First-principles data

A V_Te⁰ center (next to 4 Zn) in Cd4Zn4S5Te3 in P3m1, trigonal (48-atom cell) was studied in WC, where its net μ_spin per cell equals 0.000 μ_B and its highest spin moment of any atom equals 0.000 μ_B.

Within GGA-PBEsol, a P_S center (4-fold site) in MgV4S8 in F-43m, cubic (1 in 32) (remark: doubtful: the moment doesn't fit the electron count, so bands are partly filled on this k-mesh) is found to have a net μ_spin per cell of 22.5 μ_B and a highest spin moment of any atom of 1.303 μ_B.